PBEsol run on AlGa2N3 (P3m1, trigonal), under biaxial strain of +4.5% in the (0001) plane (remark: without LO-TO splitting) finished: highest-frequency Γ mode without LO–TO splitting = 718 1/cm